Computed values

Task: estimate the harmonic transition-state theory on r2SCAN+rVV10//rev-vdW-DF2 result for the reaction TiHF3* → TiF3* + H* on Al-terminated γ-TiAl(110) (remark: the same calculation in rev-vdW-DF2 missed its lab check on barriers; the energy of spin polarization is rev-vdW-DF2's; the saddle is mainly another motion than the bond's breaking; the slab's lower magnetic state isn't used).
Answer: log10 of the reverse rate coefficient in s⁻¹ per surface site at 300 °C, for unit coverages of the reacting species 8.9

Q: What does optB88-vdW//rev-vdW-DF2 give for Al(CH3CH(CH2)CH3)2(Me-amd) on Al/Ni-terminated NiAl(110) (Me-amd: N,N'-dimethylacetamidinate) (remark: the same calculation in rev-vdW-DF2 missed its lab check on binding energies)?
A: The ΔG of adsorption at 200 °C and a pressure of 10 Pa, harmonic adsorbate model is 0.04 eV, the ΔG of adsorption at 300 °C and a pressure of 10 Pa, harmonic adsorbate model is 0.39 eV and the ΔG of adsorption at 400 °C and a pressure of 10 Pa, harmonic adsorbate model is 0.73 eV.

Q: What does RPBE//r2SCAN+rVV10 give for the etch step (*O)3SiF + CF4(g) → (*O)2SiF2 + *OCF3 (CF4 breaking the Si-O back bond) on α-cristobalite SiO2(101) with 4.9 single silanols per nm² (1.63 nm² cell) (remark: not checked against measurements)?
A: The adsorption energy of the pre-reaction complex (negative if exothermic) is 0.13 eV and the reaction energy from separated reactants to product is 1.42 eV.

Q: What does transition-state theory on optB88-vdW//r2SCAN+rVV10 give for the reaction O-H* + MoO2Br2 → O-MoOBr2(OH)* on amorphous TiO2 film surface with an areal OH density of 4.1/nm² (cell footprint 1.46 nm², gas pressure set to 10 Pa) (remark: r2SCAN+rVV10 missed its lab check on sticking probabilities; a higher saddle may lie on the way; an unconfirmed saddle; from a constrained structure, not a true saddle; one patch of a glass that a learned potential made; the product can fall back, so it assumes a further step that takes 1 s; with estimated vibrations)?
A: The log10 of the site-normalised net rate (s⁻¹) at 150 °C, parallel reactions not considered is -0.9, the log10 of the site-normalised net rate (s⁻¹) at 250 °C, parallel reactions not considered is -3.5, the log10 of the site-normalised net rate (s⁻¹) at 350 °C, parallel reactions not considered is -5.2 and the log10 of the site-normalised net rate (s⁻¹) at 450 °C, parallel reactions not considered is -6.5.